crystal & symmetry & theory & remark & magnetic moment per atom [Bohr magnetons per atom] \\
\hline
BiWO₃ & Pm3̄m & DFT-r2SCAN & the magnetic order is undecided & 0.00 \\
Zr2Be & I4/mmm & DFT-PBE & - & 0.00 \\
NaCaAl₄ & F4̄3m & DFT-r2SCAN & - & 0.00 \\
Ti₂Tc₃CoGe₂ & P4̄m2 & DFT-r2SCAN & - & 0.00 \\
K₂CdGe₂F₁₂ & R3m & DFT-r2SCAN & - & 0.00 \\
Lu₂NBr₂ & R3̄m & rev-vdW-DF2 & - & 0.00 \\
TlScTe2 & P63/mmc & DFT-r2SCAN & - & 0.00 \\
K2CuBAs2 & Cmcm & DFT-r2SCAN & - & 0.00 \\
CsCuO & Imma & r²SCAN+rVV10 & - & 0.00 \\
Ti(SeO₃)₂ & P3̄ & DFT-r2SCAN & - & 0.00 \\
BSeBr & P2₁/c & r²SCAN+rVV10 & - & 0.00 \\
Pd₆AlSe₂ & I4mm & DFT-r2SCAN & - & 0.00 \\
RaHCl & P4/nmm & DFT-r2SCAN & - & 0.00 \\
Hg2Nb2O7 & I41md & DFT-r2SCAN & - & 0.00 \\
RbSrSb & P4/nmm & r²SCAN+rVV10 & - & 0.00 \\
LiSmHoAl & F4̄3m & DFT-r2SCAN & 4f moments left out & 0.00 \\
Li₃GaF₆ & C2/m & DFT-PBEsol & - & 0.00 \\
K₂CoIO₆ & I4/mmm & r²SCAN+rVV10 & - & 0.00 \\
HgTaO₃ & P3̄1m & r²SCAN+D4 & - & 0.00 \\
BaHfV₂O₈ & I4̄ & DFT-r2SCAN & - & 0.00 \\
Te₂SO₇ & Pmn2₁ & r²SCAN+D4 & - & 0.00 \\
CsAlTiO4 & Imm2 & DFT-r2SCAN & - & 0.00 \\
cubic Cs₂AgBiBr₆ & - & r²SCAN+rVV10 & - & 0.00 \\
Li₆Ir₃Sb & P3̄1m & DFT-r2SCAN & - & 0.00 \\
α′-Ca(BH₄)₂ & - & DFT-r2SCAN & - & 0.00 \\
TlSeCN & Pbcm & r²SCAN+rVV10 & - & 0.00 \\
AlSbI₅ & P1̄ & r²SCAN+D4 & - & 0.00 \\
anatase-type IrO₂ & - & DFT-PBEsol & - & 0.00 \\
CaZnH4 & I-42m & r²SCAN+rVV10 & - & 0.00 \\
LaAgO₂ & I4₁/amd & DFT-r2SCAN & - & 0.00 \\
Ba₂ThS₃ & P3̄m1 & DFT-PBEsol & - & 0.00 \\
Na2TeO3 & Cm & DFT-r2SCAN & - & 0.00 \\